crystal & functional & remark & result \\
\hline
the gas-phase reaction InMe2(OSiMe3) → InMe2 + OSiMe3 & ωB97M-V//PBE0-D3(BJ) & not checked against measurements & bond dissociation enthalpy at 298 K 410.5 kJ/mol; Gibbs energy of reaction at 298 K and 1 bar 358 kJ/mol; Gibbs energy of reaction at 500 K and 1 bar 319 kJ/mol; Gibbs energy of reaction at 700 K and 1 bar 280 kJ/mol \\
gas-phase reaction SiCl2(NH2Me) → SiCl2 + MeNH2 & PBE0-D3(BJ) & not checked against measurements & bond dissociation enthalpy at 298 K 115.4 kJ/mol; reaction entropy at 298 K and 1 bar 156 J/(mol K) \\
gas-phase reaction AlMeF2 → AlMeF + F & r2SCAN-D4//PBE0-D3(BJ) & not checked against measurements & bond dissociation enthalpy at 298 K 646.7 kJ/mol \\
gas-phase reaction Mg(NMe2)2 → Mg(NMe2) + NMe2 & ωB97M(2)//PBE0-D3(BJ) & not checked against measurements & bond dissociation enthalpy at 298 K 272.5 kJ/mol \\
gas-phase reaction HfCp(NEtMe)3 → HfCp(NEtMe)2 + NEtMe & PBE0-D3(BJ) & not checked against measurements & bond dissociation enthalpy at 298 K 356.4 kJ/mol; reaction entropy at 298 K and 1 bar 210 J/(mol K) \\
the gas-phase reaction Ru(CO)4(PF3) → Ru(CO)4 + PF3 & PBE0-D3(BJ) & this method missed its lab check & bond dissociation enthalpy at 298 K 149.5 kJ/mol; reaction entropy at 298 K and 1 bar 167 J/(mol K) \\
gas-phase reaction Zr(OH)(OMe)3 → Zr(OMe)3 + OH & r2SCAN-D4//PBE0-D3(BJ) & not checked against measurements & bond dissociation enthalpy at 298 K 502.5 kJ/mol \\
the gas-phase reaction SeMe(OEt) → SeMe + OEt & CCSD(T)//PBE0-D3(BJ) & not checked against measurements & bond dissociation enthalpy at 298 K 226.2 kJ/mol \\